[r²SCAN] Cu5Pt2Ni (Pmmm, no. 47): density = 12.72 g/cm³, mean distance to the nearest neighbour = 2.573 Å, lattice constant a = 2.709 Å, lattice constant b = 5.219 Å, lattice constant c = 7.078 Å, mean distance from the Pt site to its 12 nearest neighbours = 2.608 Å
[PBEsol] Cd2Zn4Ru (I4/mmm, no. 139): bulk modulus = 108 GPa